DFT results

When Cu2RbF4 in C2/c is calculated with r²SCAN+U, the nearest-neighbour bond length d(Cu–F) is 1.90 Å and the nearest-neighbour bond length d(Rb–F) is 2.77 Å. We ran r2SCAN on La2Ni9In in Cmmm and found that its mean Bader atomic volume of lanthanum is 19.8 Å3, its mean Bader atomic volume of nickel is 13.5 Å3 and its mean Bader atomic volume of indium is 18.0 Å3.